Computed values

Crystal	Space group	Method	Average Bader volume per Fe atom [Å^3]	Average Bader volume per Co atom [Å^3]	Average Bader volume per Ge atom [Å^3]	Average Bader volume per C atom [Å^3]
Fe$_{2}$Co$_{4}$Ge$_{2}$C	I4/mmm	r2SCAN	10.0	10.6	14.3	8.2